{"formula": "tetragonal Pd6UY (111) surface", "sg": "P4/mmm", "xc": "r2SCAN", "electron work function [eV]": 3.79}
{"formula": "alpha-AgGaO2", "sg": "R-3m", "xc": "r2SCAN+rVV10", "modulus of rigidity (G) [GPa]": 48, "elastic modulus (E) [GPa]": 132}
{"formula": "orthorhombic Ru2Ta (112) surface", "sg": "Pnma", "xc": "r2SCAN", "electron work function [eV]": 4.14}
{"formula": "BeGeN2", "sg": "I-42d", "case": "neutral N vacancy, N-rich", "xc": "r2SCAN", "energy of formation [eV]": 3.71}
{"formula": "triclinic MoTi7Ca32N32 (1-10) surface", "sg": "P1", "xc": "r2SCAN", "surface energy σ [J/m²]": 0.91}
{"formula": "MgPt6Cu", "sg": "Fm-3m", "case": "(111) surface", "xc": "r2SCAN", "surface energy σ [J/m²]": 1.59}
{"formula": "tetragonal AlCuOSe", "sg": "P4/nmm", "xc": "HSE06", "V/N [Å³/atom]": 13.5}
{"formula": "orthorhombic In2IrCe", "sg": "Cmcm", "case": "neutral missing In atom (v_In)", "xc": "r2SCAN", "vacancy-induced change in total magnetic moment [μB]": 0.19}
{"formula": "monoclinic NbGa4O8", "sg": "C2/m", "xc": "r2SCAN", "V/N [Å³/atom]": 11.5}
{"formula": "orthorhombic ZrHfSb", "sg": "Cmce", "case": "ISPIN = 1", "xc": "r2SCAN", "V/N [Å³/atom]": 22.3}
{"formula": "tetragonal Sc2YLiTe4 (100) surface", "sg": "I4/mmm", "xc": "r2SCAN", "remark": "on (100), N next to Sc, H to Sc and Te", "energy barrier for NH3 dissociation from the molecularly adsorbed state (r²SCAN) [eV]": 2.09, "activation barrier Ea for dissociative adsorption of NH3(g) calculated with the r2SCAN functional [eV]": 1.01, "transition-state energy ETS for dissociative adsorption of NH3 (r²SCAN) [eV]": 1.011}
{"formula": "triclinic KTe2F9", "sg": "P-1", "xc": "r2SCAN+rVV10", "B0 [GPa]": 25}